Compound & Symmetry & System & Theory & Remark & Surface energy γ [J m⁻²] & measured \\
\hline
HfGeSe(001) & #129 & - & r2SCAN meta-GGA & - & 0.27 & - \\
Ba2CaSi4B2O14 & I-42m & (101) surface & r2SCAN meta-GGA & - & 1.14 & - \\
ZrBa$_{2}$O$_{3}$(001) & #71 & - & r²SCAN+rVV10 & - & 0.61 & - \\
Ga$_{4}$HgSb$_{4}$Te(30$\bar{2}$) & #8 & - & r²SCAN+rVV10 & - & 0.57 & - \\
In$_{2}$O$_{5}$P(10$\bar{2}$) & #2 & - & r2SCAN meta-GGA & - & 0.66 & - \\
FER-type zeolite SiO$_{2}$(001) & #71 & - & r2SCAN meta-GGA & - & 0.93 & SiO2 (phase not stated): mean surface energy = 0.287 J/m² (surface free energy in vacuo) \\
SnInTe(0001) & #166 & - & r²SCAN+rVV10 & - & 0.12 & - \\
Ti$_{8}$PbCa$_{7}$O$_{24}$(114) & #119 & - & r2SCAN meta-GGA & - & 1.18 & - \\
GaHf3N2 & P63/mmc & (20-21) surface & r²SCAN+rVV10 & - & 2.15 & - \\
Ga$_{2}$ZrMg(211) & #123 & - & r2SCAN meta-GGA & - & 1.33 & - \\
cubic AlLaO$_{3}$(211) & - & - & r2SCAN meta-GGA & - & 1.63 & - \\
ZrTa3C4 & Pm-3m & (100) surface & r2SCAN meta-GGA & - & 1.64 & - \\
SnMn$_{3}$(111) & #221 & - & r2SCAN meta-GGA & - & 1.06 & - \\
InSr$_{2}$Ge(10$\bar{1}$) & #11 & - & r2SCAN meta-GGA & - & 0.40 & - \\
CuK$_{2}$Cl$_{5}$(012) & #62 & - & r²SCAN+rVV10 & - & 0.26 & - \\
InHf3N2 & P63/mmc & (20-21) surface & DFT-LDA & - & 1.95 & - \\
La$_{4}$Sb$_{3}$(411) & #220 & - & r²SCAN+rVV10 & - & 1.05 & - \\
Y6FeSb2 & P-62m & (21-30) surface & r2SCAN meta-GGA & - & 0.96 & - \\
YB$_{2}$C$_{2}$(001) & #127 & - & DFT (PBEsol) & - & 1.84 & - \\
CaAs$_{2}$P(10$\bar{1}$) & #2 & - & r2SCAN meta-GGA & - & 0.67 & - \\
BaLaCuS3 & Pnma & (012) surface & r²SCAN+rVV10 & - & 0.77 & - \\
Al$_{2}$Mo(10$\bar{1}$0) & #180 & - & r2SCAN meta-GGA & - & 1.60 & - \\
HfCa$_{16}$Ge$_{15}$N$_{32}$(101) & #82 & - & r2SCAN meta-GGA & - & 1.61 & - \\
PdNbGe(111) & #62 & - & r2SCAN meta-GGA & - & 1.84 & - \\
Pd$_{5}$YP(111) & #123 & - & r2SCAN meta-GGA & - & 1.46 & - \\
AlCu$_{8}$Si$_{2}$(123) & #71 & - & r2SCAN meta-GGA & - & 1.26 & - \\
Ti$_{8}$Ca$_{3}$SrF$_{40}$(102) & #8 & - & r2SCAN meta-GGA & - & 0.27 & - \\
AlGaSb$_{2}$(101) & #122 & - & r²SCAN+rVV10 & - & 0.85 & - \\
Cu$_{2}$Ti$_{3}$O(100) & #213 & - & r2SCAN meta-GGA & - & 2.08 & - \\
Ca2Zn5Si & Cmcm & (041) surface & r2SCAN meta-GGA & - & 1.01 & - \\
SnMnI$_{4}$(201) & #12 & - & r²SCAN+rVV10 & perhaps lowered by a distortion & 0.18 & - \\
LiNiSb2 & P-3m1 & (0001) surface, no spin & r2SCAN meta-GGA & - & 0.50 & - \\